TlTe in Pm-3m; r2SCAN+rVV10; density 9.05 g/cm³; energy above competing phases 175 meV/atom; cohesive energy 2.53 eV/atom; states at Fermi level 0.80 per eV per atom [experimental value: TlTe (tetragonal, I4/mcm): density 8.42 g/cm³]
KNaRe$_{2}$N$_{4}$ in P$\bar{3}$m1; r²SCAN; density 9.07 g/cm³; states at Fermi level 0.01 per eV per atom
matlockite-type BaBrF in P4/nmm; r2SCAN+rVV10; density 5.24 g/cm³; energy above competing phases -70 meV/atom; cohesive energy 5.01 eV/atom [experimental value: density 4.96 g/cm³ (291 K)]
Au3InSb2 in P-62m; r2SCAN+rVV10; density 11.50 g/cm³; energy above competing phases 34 meV/atom; cohesive energy 3.37 eV/atom; states at Fermi level 0.32 per eV per atom
Na3Y4Ir2I6 in Pm; r2SCAN+rVV10; density 5.68 g/cm³; energy above competing phases 71 meV/atom; cohesive energy 4.22 eV/atom; states at Fermi level 0.35 per eV per atom
SrPbO$_{2}$ in C2/c; r²SCAN; density 7.62 g/cm³; energy above competing phases 26 meV/atom; cohesive energy 4.66 eV/atom
Na$_{2}$ZnTiSe$_{4}$ in I$\bar{4}$2m, non-spin-polarized; r2SCAN+rVV10; density 4.35 g/cm³; cohesive energy 3.60 eV/atom
LiTiIr$_{2}$ in P4/mmm; r²SCAN; density 13.65 g/cm³; energy above competing phases 15 meV/atom; cohesive energy 5.83 eV/atom; states at Fermi level 0.37 per eV per atom
K$_{2}$InTaSe$_{4}$ in I$\bar{4}$2m; r2SCAN+rVV10; density 4.70 g/cm³; cohesive energy 4.01 eV/atom
Rb$_{4}$ZnSbCl$_{3}$ in P4/nmm; HSE; density 3.29 g/cm³; energy above competing phases 23 meV/atom
KZnInTe$_{3}$ in Cc; r²SCAN; density 4.39 g/cm³; cohesive energy 2.62 eV/atom
Ba2CaCl6 in Immm; r2SCAN+rVV10; density 3.28 g/cm³; energy above competing phases 45 meV/atom; cohesive energy 4.53 eV/atom
BaMo$_{3}$Te$_{3}$ in P6$_{3}$/m; r2SCAN+rVV10; density 7.39 g/cm³; energy above competing phases 52 meV/atom; cohesive energy 4.69 eV/atom
K$_{2}$AuBi in P6$_{3}$/mmc; r2SCAN+rVV10; density 6.15 g/cm³; energy above competing phases 84 meV/atom; cohesive energy 2.45 eV/atom; states at Fermi level 0.05 per eV per atom
K$_{3}$PtH$_{6}$ in Cmmm; r²SCAN; density 3.30 g/cm³; energy above competing phases 11 meV/atom; cohesive energy 2.66 eV/atom
higher manganese silicide Mn$_{4}$Si$_{7}$; r²SCAN; density 5.39 g/cm³; cohesive energy 4.39 eV/atom [experimental value: density 5.186 g/cm³ (tetragonal Mn4Si7 type)]
Mn3CuAu in P4/nmm; r²SCAN; density 9.68 g/cm³; cohesive energy 3.61 eV/atom; states at Fermi level 0.30 per eV per atom
Lu$_{2}$RuZn in Fm$\bar{3}$m; r2SCAN+rVV10; density 11.30 g/cm³; energy above competing phases 50 meV/atom; cohesive energy 4.83 eV/atom; states at Fermi level 0.53 per eV per atom
Zr$_{2}$Se$_{2}$S in C2/m; r²SCAN; density 5.56 g/cm³; energy above competing phases 20 meV/atom; cohesive energy 5.55 eV/atom; states at Fermi level 0.50 per eV per atom
BaCd2I2Br4 in I4/mmm; r2SCAN+rVV10; density 5.18 g/cm³; energy above competing phases 180 meV/atom; cohesive energy 2.78 eV/atom
AgAl$_{2}$ in I4/mcm; r²SCAN; density 5.16 g/cm³; cohesive energy 3.25 eV/atom; states at Fermi level 0.331 per eV per atom
Li$_{4}$RhGe in Immm; r²SCAN; density 4.12 g/cm³; energy above competing phases 2 meV/atom; states at Fermi level 0.31 per eV per atom
ScZrMoTc$_{3}$ in R3m; r²SCAN; density 8.46 g/cm³; cohesive energy 5.97 eV/atom; states at Fermi level 0.839 per eV per atom
AuAlSe$_{2}$ in Ibam; r2SCAN+D4; density 6.51 g/cm³; energy above competing phases -12 meV/atom
InAlSi2Te6 in R3; r2SCAN+rVV10; density 5.31 g/cm³; energy above competing phases 1 meV/atom; cohesive energy 3.42 eV/atom
TlHgBr$_{3}$ in Pnma; r2SCAN+rVV10; density 7.00 g/cm³; energy above competing phases -6 meV/atom; cohesive energy 2.23 eV/atom
CaPbTi$_{2}$O$_{6}$ in R3; r2SCAN+rVV10; density 6.18 g/cm³; energy above competing phases 28 meV/atom; cohesive energy 6.25 eV/atom
Ca$_{2}$ScAsO$_{6}$ in R$\bar{3}$; r²SCAN; density 4.38 g/cm³; energy above competing phases 46 meV/atom; cohesive energy 5.68 eV/atom
UIr$_{3}$B$_{2}$ in P6/mmm; r²SCAN; density 17.11 g/cm³; energy above competing phases -22 meV/atom; cohesive energy 7.15 eV/atom; states at Fermi level 0.36 per eV per atom
Y$_{2}$Ni$_{2}$Ga in Immm; r²SCAN; density 6.60 g/cm³; energy above competing phases -10 meV/atom; cohesive energy 4.63 eV/atom; states at Fermi level 0.57 per eV per atom
RbTlBi2S4 in C2; r²SCAN; density 5.50 g/cm³; energy above competing phases 54 meV/atom; cohesive energy 3.05 eV/atom
LaNbO4 in I41/amd; r²SCAN; density 4.96 g/cm³; cohesive energy 6.97 eV/atom [experimental value: LaNbO4 (monoclinic, C2/c): density 5.906 g/cm³ (powder, X-ray density, XRD unit cell)]